Simulation summary

According to PBEsol, monoclinic K3 Se1 Ta1 Te3 [Cm] (Cm configuration, 44% heteroatomic pairs) has a hole mass (harmonic mean over directions) of 0.782 m_e and an energy relative to the R3m order of 3.371 meV/atom. At the r2SCAN level, monoclinic Ag1 Bi1 Ca2 Te4 [P2/m] shows a volume of 31.6 Å³/atom. At the r2SCAN level, orthorhombic Fe1 O6 Ti3 [Cmc2_1] (remark: doubtful: the gap is so narrow that the bands may be inverted) shows a mean electron mass of 5.43 m_e. According to DD-PBE0, MoSe2 [P-6m2] (at 1 GPa) has a calculated band gap of 1.25 eV. When MoSe2 (P63/mmc) is measured, the band gap is 1.1 eV (n-type).